Computed values

Calculations on zinc-blende boron phosphide with diffusion Monte Carlo on cohesion (with LDA's fixed nodes, against r2SCAN) yield a diffusion Monte Carlo correction to the cohesive energy of -0.08 eV/atom. With diffusion Monte Carlo on cohesion (with LDA's fixed nodes, against r2SCAN), we obtain for Rb2S5 (rubidium pentasulfide) (space group P2_12_12_1, no. 19) a diffusion Monte Carlo correction to the cohesive energy of -0.06 eV/atom.